## H6 Li4 Os1 in R-3c, rhombohedral
DFT (r2SCAN) results
density: 3.80 g cm⁻³
E_hull (compound itself excluded from the hull): -61 meV per atom
E_coh per atom: 3.06 eV/atom